Computed values

Within HSE, a (100) slab of orthorhombic gersdorffite (NiAsS) (thickness t = 8.4 Å) is found to have a WF of 5.1 eV. the (100) Pb3SeTe2 surface (No. 59) (thickness t = 6.7 Å) was studied in HSE03 (remark: doubtful), where its WF equals 4.5 eV. Within GGA-PBEsol, the (110) W4Mo3 surface (No. 12) (thickness t = 8.6 Å) is found to have a WF of 4.6 eV. the (100) TiIrAu surface (No. 12) (thickness t = 8.7 Å) was studied in optB88-vdW, where its WF equals 4.7 eV. Within GGA-PBEsol, a (001) film of ReTe2 (about 13 Å thick) is found to have a WF of 4.6 eV. A nanosheet of TaMoS4 (No. 51) (2-layer stack) was studied in vdW-DF-cx, where its WF equals 6.1 eV. the (11-20) Sc4IrCoNi2 surface (No. 166) (thickness t = 6.6 Å) was studied in BLYP, where its WF equals 3.0 eV. Within r²SCAN, the (110) Sc4TiAs5 surface (No. 87) (thickness t = 11.9 Å) is found to have a WF of 3.8 eV. the (001) HfPdSi surface (No. 62) (thickness t = 7.5 Å) was studied in r²SCAN, where its WF equals 3.9 eV. Within HSE, the (10-10) surface of Zr3Ir2RhAl3 (P-62m) (6.1 Å film) is found to have a WF of 3.5 eV. A thin (001)-oriented layer of ThC (thickness ≈ 8 Å, Y substituted for the outermost Th) was studied in HSE12s+SOC, where its WF equals 2.3 eV. Within DFT-LDA, a (100) film of IrCu (about 11 Å thick ({111} on the underlying cubic axes)) is found to have a WF of 5.3 eV. the (010) Mg2YNi surface (No. 63) (thickness t = 9.9 Å) was studied in GGA-PBEsol, where its WF equals 3.1 eV. Within HSE, the (11-20) surface of MgSc2Se (R-3m) (7.2 Å film) is found to have a WF of 3.1 eV. Within HSE, the (100) ScRhSi3 surface (No. 65) (thickness t = 5.9 Å) is found to have a WF of 4.6 eV. Within GGA-PBEsol, Pb substituting for Sb in a sheet of Sb2Te3 (5.56% Pb) is found to have a WF of 5.0 eV.